Q: What does r²SCAN+rVV10 give for Ba2La4As3O2 (#139)?
A: The nearest neighbours (La–O) is 2.47 Å, the nearest neighbours (Ba–O) is 2.64 Å and the nearest neighbours (La–As) is 3.12 Å.

Q: What does r²SCAN give for PdAuSn2 (#164)?
A: The states at the Fermi level per eV per atom of its element (Pd 4d) is 0.18, the states at the Fermi level per eV per atom of its element (Au 5d) is 0.085, the states at the Fermi level per eV per atom of its element (Sn 5s) is 0.081 and the states at the Fermi level per eV per atom of its element (Sn 5p) is 0.38.

Task: estimate the r²SCAN+U result for MnTi(PO4)2 (P21/m).
Answer: energy above hull 29 meV/atom and density 3.33 g/cm³

Q: What does r²SCAN+rVV10 give for PuSbOSe2 (P4/nmm)?
A: The volume is 22.3 Å³ per atom.